VCo8Al7 [Pm-3m] was studied in DFT (r2SCAN), where its G equals 125 GPa and its Young's modulus equals 306 GPa.
rhombohedral Sr₉Ni₂Pd₁₉ [R3̄m] was studied in DFT (r2SCAN), where its G equals 37 GPa and its Young's modulus equals 98 GPa.
trigonal Be₃SiB₂ [P3₁] was studied in DFT (r2SCAN), where its G equals 190 GPa and its Young's modulus equals 410 GPa.
cubic Ru₃Ir [Pm3̄m] was studied in DFT (r2SCAN), where its G equals 231 GPa and its Young's modulus equals 567 GPa.
Within DFT (r2SCAN), cubic Co₂TiIn [Fm3̄m] is found to have a G of 90 GPa and a Young's modulus of 224 GPa.
monoclinic ordered Mg₂Ge₀.₂₅Si₀.₇₅O₄ [Cm] was studied in DFT (r2SCAN), where its G equals 111 GPa and its Young's modulus equals 272 GPa.
Within r2SCAN+rVV10, Bi2As [C2/m] is found to have a G of 18 GPa and a Young's modulus of 46 GPa.
tetragonal KMnTe₂ [I4̄m2] was studied in DFT (r2SCAN), where its G equals 9 GPa and its Young's modulus equals 23 GPa.
L10 NiCu [P4/mmm] was studied in DFT (r2SCAN), where its G equals 71 GPa and its Young's modulus equals 189 GPa. Measurements on Cu0.5Ni0.5 (alloy, Fm-3m) find a Young's modulus of 200 GPa (film, homogeneous annealed foil, (111) texture, in-plane, microtensile test).
Sr2HfVC2N2 [P63/mmc] was studied in DFT (r2SCAN), where its G equals 105 GPa and its Young's modulus equals 256 GPa.
tetragonal BaMnNb₄O₈ [P4/m] was studied in DFT (r2SCAN), where its G equals 90 GPa and its Young's modulus equals 233 GPa.
Within r2SCAN+rVV10, orthorhombic Rb₂Mg₃GeP₄ [C222] is found to have a G of 19 GPa and a Young's modulus of 47 GPa.
Mg7NiMn6O14 [P4mm] was studied in r2SCAN+U, where its G equals 93 GPa and its Young's modulus equals 235 GPa.
Within DFT (r2SCAN), GeV2O5 [C2/c] is found to have a G of 99 GPa and a Young's modulus of 258 GPa.
Within r2SCAN+rVV10, CrTa7Nb8S8 [P4mm] is found to have a G of 72 GPa and a Young's modulus of 177 GPa.
hexagonal FeNi₃ [P6₃/mmc] was studied in DFT (r2SCAN), where its G equals 99 GPa and its Young's modulus equals 256 GPa.